DFT results

r2SCAN gives RbTl(BF4)2 [R-3m] an ε_elec from r2SCAN of 2.03. r2SCAN predicts that BeSO₄ [I-4, tetragonal] has an ε_elec from r2SCAN of 2.39. r2SCAN gives Au₃NbTe₄ [P-43m, cubic] an ε_elec from r2SCAN of 10.21. r2SCAN gives Ca₂SiO₄ [P2₁/c, monoclinic] an ε_elec from r2SCAN of 3.09. r2SCAN predicts that 2H-PbI₂ has an ε_elec from r2SCAN of 5.66. Experiment gives it an electronic permittivity of 5.9 (2H, along c). r2SCAN gives CuPO4 [C2/c] an ε_elec from r2SCAN of 5.54. r2SCAN predicts that stishovite (SiO2) [P42/mnm] has an ε_elec from r2SCAN of 3.26. Measurements on SiO2 (phase not stated) find an electronic permittivity of 2.3 (square of refractive index). r2SCAN predicts that LiVO₂(OH)₂ [Fdd2, orthorhombic] has an ε_elec from r2SCAN of 3.14. r2SCAN predicts that NaCl-type CaTe has an ε_elec from r2SCAN of 5.92. r2SCAN gives β-Li₃PO₄ an ε_elec from r2SCAN of 2.44. r2SCAN gives LiLuO₂ [I4₁/amd, tetragonal] an ε_elec from r2SCAN of 3.65. r2SCAN gives KVO₂(TeO₃) [Pna2₁, orthorhombic] an ε_elec from r2SCAN of 4.07. r2SCAN gives BaMg₂Bi₂ [P-3m1, trigonal] an ε_elec from r2SCAN of 10.51. r2SCAN predicts that MgIn₂Se₄ [I-4, tetragonal] has an ε_elec from r2SCAN of 6.11. r2SCAN gives BaHF [Pnma, orthorhombic] an ε_elec from r2SCAN of 3.11. r2SCAN gives Si2O3S [Ima2] an ε_elec from r2SCAN of 2.59.